r2SCAN meta-GGA run on RhZn5 (P-62m) finished: interband part of Im ε(ω) at a photon energy of 3 eV = 17, interband part of Im ε(ω) at a photon energy of 5 eV = 6.4
HSE06 hybrid DFT run on EuCm(PO4)2 (#119) finished: computed min. direct gap = 2.89 eV
HSE06 hybrid DFT run on BiCd2InO6 (R3) finished: computed min. direct gap = 1.64 eV, computed band gap including spin-orbit coupling = 1.64 eV, computed min. direct gap (incl. SOC) = 1.64 eV
HSE06 hybrid DFT run on CdO (Fm-3m) finished: computed band-gap energy = 0.90 eV; vs measured: optical gap 2.2 eV
r2SCAN meta-GGA run on In6AgY (#65) finished: lightness (L*) = 90, CIELAB a* (+ red, − green) = 0.00, b* coordinate in CIELAB colour space = 2, metric chroma C*_ab = 2
r2SCAN+rVV10 run on Sn2Ba2Sb2P (#12) finished: bulk modulus K = 37 GPa
r2SCAN shifted to the HSE06 gap run on Re2LiCsO8 (#164) finished: photon energy hν at the 1 per micron onset of direct absorption = 5.92 eV, computed energy difference ΔE (absorption onset minus band gap) = 0.10 eV, photon energy hν at the 10 per micron onset of direct absorption = 6.00 eV, absorption coefficient at 589 nm from direct transitions = 0.00 per μm, ideal solar cell efficiency for a 0.5 μm thick absorber with direct absorption only = 0.0 %
r2SCAN meta-GGA run on α-pentatantalum trisilicide (#140) finished: smallest silicon–silicon separation d_min = 2.39 angstrom, d_NN(Ta–Si) = 2.56 angstrom
r2SCAN+U run on Cu2CrTi3P6O24 (#146) finished: D_calc = 3.39 g/cm³
r2SCAN meta-GGA run on Zn2PdMg (#139) finished: G = 43.5 GPa, modulus of elasticity = 115 GPa, ν = 0.32, D_calc = 7.35 g/cm³, bulk modulus = 106 GPa, universal anisotropy index (5G_V/G_R + K_V/K_R − 6) = 4.8
r2SCAN+rVV10 run on C10H6CuN6O8 (P-1) finished: K/μ = 2.23, longitudinal sound velocity v_L = 3.91 km s⁻¹, transverse sound velocity = 2.07 km s⁻¹, average sound velocity = 2.32 km s⁻¹, θ_D = 317 K, amorphous limit of the lattice thermal conductivity = 0.94 W/m·K
r2SCAN meta-GGA run on Sc6C2NS2 (#12) finished: average QTAIM charge of Sc = 1.60 e, average QTAIM charge of C = -2.28 e, average QTAIM charge of N = -1.96 e, average QTAIM charge of S = -1.53 e
r2SCAN meta-GGA run on Sn2GaCa2 (#127) finished: mean Bader basin volume V_Bader of Ca = 15.6 Å3, mean Bader basin volume V_Bader of Ga = 30.7 Å3, mean Bader basin volume V_Bader of Sn = 37.0 Å3
r2SCAN meta-GGA run on Zr6MnTe2 (P-62m) finished: electronic DOS at the Fermi energy = 0.59 per eV per atom
r2SCAN+rVV10 run on BP2H5 (#1) finished: density of states effective mass for electrons = 1.7 m_0, effective conduction band density of states (300 K) = 5.4e+19 per cm³, energy separation between the two lowest conduction bands = 0.62 eV, hole effective mass m_h* = 1.3 m_0, hole DOS mass m_dh = 3.3 m_0, effective density of states for holes at T = 300 K = 1.5e+20 per cm³
r2SCAN+rVV10 run on Ga2AgTe3I (#8) finished: volume per atom = 32.5 Å^3/atom
r2SCAN meta-GGA run on GaV (#123) finished: plasma frequency = 4.46 eV, square root of the mean-square Fermi velocity = 4.65 ×10⁵ m/s, electrical resistivity times electron MFP = 12.4 ×10⁻¹⁶ Ω m², smallest principal plasma frequency = 4.12 eV, largest intraband plasma frequency = 5.08 eV, electrical resistivity times electron mean free path (ρ·λ) for transport along the best axis = 9.67 ×10⁻¹⁶ Ω m²
r2SCAN meta-GGA run on CuPdHf4P2 (#6) finished: volume per atom = 17.0 Å^3/atom
r2SCAN+rVV10 run on CeBaRb2S4 (#74) finished: m_e*[100] = 8.0 m_0
r2SCAN meta-GGA run on SnAu7Ca2 (#115) finished: electric field gradient V_zz at Ca = 2.57 ×10²¹ V/m², η_Q(Ca) = 0.12, magnitude of the Ca quadrupole coupling constant = 2.54 MHz, max. NQR freq. (Ca) = 0.543 MHz, electric field gradient V_zz at Sn = -8.12 ×10²¹ V/m², η_Q(Sn) = 0.00
r2SCAN meta-GGA run on Ir5MoTi4 (#123) finished: absorption cross section per unit volume of a small sphere in water from 400 to 700 nm = 7.6 μm²/μm³, absorption cross section per unit volume of a small sphere in water from 700 to 1350 nm = 5.2 μm²/μm³
r2SCAN+rVV10 run on C18H32CuN2O8P2 (#2) finished: ΔE to next VB (same spin) = 0.72 eV, energy offset to the valence-band maximum of the other spin channel = 0.16 eV
r2SCAN meta-GGA run on Ga4Au3RhSr2 (#115) finished: electric field gradient V_zz at Sr = 1.05 ×10²¹ V/m², η_Q(Sr) = 0.08, magnitude of the Sr quadrupole coupling constant = 7.74 MHz, max. NQR freq. (Sr) = 1.29 MHz
r2SCAN meta-GGA run on sodalite-type Na4Ga3Ge3O12BH4 finished: C11 = 72.7 GPa, C12 = 43.7 GPa, C44 = 27.4 GPa
r2SCAN meta-GGA run on InZn2Rh5Y2 (#127) finished: mean Bader basin volume V_Bader of Y = 14.3 Å3, mean Bader basin volume V_Bader of Rh = 19.8 Å3, mean Bader basin volume V_Bader of Zn = 11.9 Å3, mean Bader basin volume V_Bader of In = 17.0 Å3
r2SCAN meta-GGA run on RhNb6Ta5 (#65) finished: d_NN(Nb–Rh) = 2.81 angstrom, d_NN(Ta–Nb) = 2.82 angstrom
r2SCAN meta-GGA run on ZnLaAsN (#186) finished: formation energy from the elements = -0.87 eV per atom
r2SCAN meta-GGA run on RhKO2 (#194) finished: energy separation ΔE to the next valence band = 0.00 eV
r2SCAN+rVV10 run on C13H23BN2 (P21) finished: d_NN(C–H) = 1.08 angstrom, d_NN(H–B) = 1.24 angstrom, d_NN(C–N) = 1.36 angstrom
r2SCAN meta-GGA run on Sc3IrGa3Si2 (P-62m) finished: resistivity–mean free path product along the worst axis = 34.3 ×10⁻¹⁶ Ω m²
r2SCAN+rVV10 run on IrRh2Ba8 (#12) finished: volume per atom = 43.8 Å^3/atom
r2SCAN meta-GGA run on RhCeC2 (#78) finished: plasma frequency = 0.47 eV, square root of the mean-square Fermi velocity = 0.84 ×10⁵ m/s, electrical resistivity times electron MFP = 247 ×10⁻¹⁶ Ω m², smallest principal plasma frequency = 0.45 eV, largest intraband plasma frequency = 0.50 eV, electrical resistivity times electron mean free path (ρ·λ) for transport along the best axis = 218 ×10⁻¹⁶ Ω m²